First-principles data

Calculations on AgYTe2 (space group No. 160) with r2SCAN (remark: without LO-TO splitting) yield a highest phonon wavenumber at q = 0 (without LO–TO splitting) of 212 cm⁻¹.